Calculated properties

Q: What does MACE-MPA-0 (machine-learned potential) give for As<sub>4</sub>Ca<sub>2</sub>Co<sub>3</sub> (#99)?
A: The volume is 17.6 Å3/atom.

Task: estimate the HSE06 result for Mo<sub>5</sub>Nb<sub>2</sub> (#139).
Answer: calculated E<sub>gap</sub> 0.00 eV

Task: estimate the MS0 result for zircon-type AsO<sub>4</sub>Yb (+1.5% uniaxial strain along [001]) (remark: 4f levels left out).
Answer: calculated smallest direct gap 4.527 eV

Q: What does PBEsol give for BeCdHgSe3 (P3m1) (+0.5% biaxial strain in the (0001) plane)?
A: The volume is 24.7 Å3/atom.

Task: estimate the PBEsol result for Br<sub>2</sub>CuFeI<sub>2</sub> (#1).
Answer: Debye characteristic temperature from elastic data 122.1 K

Q: What does LDA give for MgZnO2 (P3m1)?
A: The volume is 11.6 Å3/atom.

Q: What does HSE06 give for GdHS (#129)?
A: The calculated E<sub>gap</sub> is 0.34 eV.

Q: What does PET-OMat-S (machine-learned potential) give for Au<sub>2</sub>CeGa<sub>2</sub> (#139)?
A: The volume is 21.2 Å3/atom.

Q: What does PET-OMat-S (machine-learned potential) give for CoGa<sub>5</sub>La<sub>3</sub> (#189)?
A: The lowest zone-center optical phonon frequency (negative if imaginary) is 73.19 cm^-1.

Task: estimate the r2SCAN result for BaSrMg2Ag2 (Cmcm).
Answer: volume 30.0 Å3/atom

Q: What does r2SCAN+rVV10 give for C4HN5 (P21/c) (+0.8% biaxial strain in the (010) plane)?
A: The electron effective mass is 2.52 m_0.

Task: estimate the r2SCAN result for Pd<sub>5</sub>Si<sub>2</sub> (#15) (at 2 GPa).
Answer: N(E) within ~0.4 eV of E<sub>F</sub> 0.305 states/eV per atom

Q: What does HSE06+D3(BJ) give for C<sub>4</sub>H<sub>4</sub>TlI<sub>3</sub>N<sub>2</sub> (#2) (at 2 GPa)?
A: The calculated E<sub>gap</sub> is 2.50 eV.

Q: What does r2SCAN+rVV10 give for CdCu<sub>2</sub>O<sub>4</sub>Zn (#44)?
A: The formation energy is -0.85 eV atom⁻¹.

Q: What does PBEsol give for TiFe6Ge4Si2 (P6/mmm) (+3% uniaxial strain along [1-100]) (remark: doubtful)?
A: The N(E) within ~0.4 eV of E<sub>F</sub> is 0.964 states/eV per atom, the largest on-site spin moment is 1.427 μ_B, the energy difference ΔE with respect to the unstrained lattice is 8.982 meV/atom and the applied uniaxial stress (σ > 0 for tension) is 7.202 GPa.

Q: What does SevenNet-l3i5 (machine-learned potential) give for Cd<sub>4</sub>SeTe<sub>4</sub>Zn (#160)?
A: The compression modulus is 37 GPa.

Q: What does HSE03 give for AuCr<sub>2</sub>Se<sub>4</sub> (#227)?
A: The magnetic moment per atom is 0.82 μ_B/atom.

Q: What does HSE06+D3(BJ) give for 1T-PdSe<sub>2</sub> (#164)?
A: The formation energy is -0.34 eV atom⁻¹.

Task: estimate the MS2 result for Pb2CdH6 (I4/mmm).
Answer: N(E) within ~0.2 eV of E<sub>F</sub> 0.084 states/eV per atom

Task: estimate the LDA result for CaO<sub>3</sub>Se (#14) (+1.5% biaxial strain in the (010) plane).
Answer: calculated smallest direct gap 4.309 eV

Task: estimate the PBEsol result for Cd<sub>3</sub>I<sub>3</sub>Sb (#221).
Answer: Poisson's ratio (Hill) 0.323, longitudinal wave speed c<sub>L</sub> in a polycrystal 3.142 km s⁻¹, transverse sound velocity v<sub>t</sub> of the polycrystalline aggregate 1.606 km s⁻¹ and Debye characteristic temperature from elastic data 170.1 K

Task: estimate the HSE06 result for KLaS<sub>2</sub> (#166).
Answer: electron effective mass 0.62 m_0

Task: estimate the DD-r2SCANH result for Mg2MoO5 (Cmcm).
Answer: calculated smallest direct gap 4.104 eV

Q: What does MVS give for MgMnSi (#129) (+1.2% uniaxial strain along [001])?
A: The magnetic moment per atom is 0.92 μ_B/atom.

Task: estimate the TM result for Au<sub>2</sub>MgMn (#225).
Answer: N(E) within ~0.2 eV of E<sub>F</sub> 0.410 states/eV per atom, average Fermi velocity 8.686 10⁵ m/s, near-E<sub>F</sub> spin polarization -30.33 % and largest on-site spin moment 3.926 μ_B

Task: estimate the PBEsol result for AsGa<sub>4</sub>PSb<sub>2</sub> (#38) (at 1.5 GPa).
Answer: median energy of optical transitions 3.286 eV

Q: What does AM05 give for AgCd2InSe4 (I-42m) (remark: doubtful: the gap is so narrow that the bands may be inverted)?
A: The hole effective mass (harmonic mean over directions) is 0.103 m_0.

Q: What does r2SCAN give for CuAu-ordered InGaP2 (P-4m2) (on the lattice of InAlP2)?
A: The mean nearest-neighbour (NN) spacing is 2.427 Å and the average nearest-neighbor distance at the 4-coordinate Ga site is 2.392 Å.

Q: What does RPA@PBEsol give for CoFe<sub>2</sub>Si (#225) (remark: doubtful: it includes the strain energy of another functional's geometry)?
A: The formation energy is -0.15 eV atom⁻¹.

Task: estimate the r2SCAN result for Mg2Y2MnS6 (C2/m).
Answer: electron effective mass 0.52 m_0

Q: What does AM05 give for GaHfIr<sub>2</sub> (#225) (on the lattice of HfMnIr2)?
A: The N(E) within ~0.2 eV of E<sub>F</sub> is 1.007 states/eV per atom and the average Fermi velocity is 2.668 10⁵ m/s.

Task: estimate the r2SCAN result for AuBiSn<sub>2</sub> (#11) (remark: doubtful: it relaxed to a cell whose proportions differ from the given one's by over 8%).
Answer: volume 25.9 Å3/atom